DFT results

When In2HfO5 in Pnma is calculated with r²SCAN, the modulus of rigidity is 63.5 GPa, the modulus of elasticity in tension is 168 GPa, the transverse contraction ratio is 0.33, the density is 7.91 g/cc, the inverse volume compressibility is 160 GPa and the universal anisotropy index A^U is 0.32.
We ran r2SCAN+rVV10 shifted to the HSE06 gap on BrI2Tl3 in Immm, no. 71 and found that its n∞ is 2.34, its clamped-ion dielectric permittivity ε(∞) is 5.47, its index of refraction n for 589 nm light is 2.52, its optical birefringence (λ → ∞) is 0.004, its birefringence at a wavelength of 589 nm is 0.006 and its direct absorption onset at α = 1 μm⁻¹ is 2.66 eV.
We ran r²SCAN on NpB2 in P6/mmm and found that its mean imaginary part of the interband dielectric function from 800 to 2500 nm is 36.
When I6KNa5 in C2/m, no. 12 is calculated with r2SCAN+rVV10, the calculated direct gap Eg,dir with spin-orbit coupling included is 4.08 eV.
When BaLaLiS3 in Pnma, no. 62 is calculated with r²SCAN, the Ba 5p orbital occupancy per atom is 6.0, the Ba 5p-band center vs. VBM (occupied states) is -11.95 eV, the La 5d orbital occupancy per atom is 1.7, the La 4f orbital occupancy per atom is 0.2, the La 4f-band center vs. VBM (occupied states) is -1.03 eV and the S 3p orbital occupancy per atom is 5.1.
When GaLaMg2Pt in I4mm, no. 107 is calculated with r²SCAN, the real permittivity ε′ at 633 nm is -11 and the imaginary permittivity ε″ at 633 nm is 15.
When C12H18N4 in P2_1/c, no. 14 is calculated with r2SCAN+rVV10 shifted to the HSE06 gap, the n∞ is 1.75, the clamped-ion dielectric permittivity ε(∞) is 3.05, the index of refraction n for 589 nm light is 1.80, the optical birefringence (λ → ∞) is 0.146, the birefringence at a wavelength of 589 nm is 0.175 and the Abbe number is 18.
We ran r²SCAN on RhRuZr2 in P4/mmm, no. 123 and found that its imaginary part of the interband dielectric function at 0.5 eV is 72, its imaginary part of the interband dielectric function at 0.75 eV is 45, its imaginary part of the interband dielectric function at 1 eV is 22, its imaginary part of the interband dielectric function at 1.25 eV is 20, its imaginary part of the interband dielectric function at 1.5 eV is 20 and its imaginary part of the interband dielectric function at 2 eV is 15.